DFT results

According to ωB97M-V//r²SCAN+rVV10, the reaction Hf(OCH3)* + 3 F* → Hf vacancy + HfF3(OCH3)(g) at a top Hf atom (originally bonded to 6 F; already out on the surface, 6.3 Å from its lattice site) on F-terminated m-HfO₂(1̄11) (18.3 F nm⁻²) (on a reconstructed surface, cell area 1.31 nm²) (remark: not checked against measurements; includes a rearrangement of the surface; the surface has many rebuilt forms, and lower ones may exist; the surface is metastable, as it has a lower form) has a desorption energy (E_des) of the etch product of 2.87 eV.